DFT results

MS0 predicts that BaAg2Sb2 [P4/nmm] has a density of states within about 0.2 eV of the Fermi level of 0.324 states/eV per atom.
HSE06 predicts that a lead-for-magnesium substitution in CaMg2Ir [Cmcm] (1 in every 16 substituted) has a density of states within about 0.4 eV of the Fermi level of 0.374 states/eV per atom.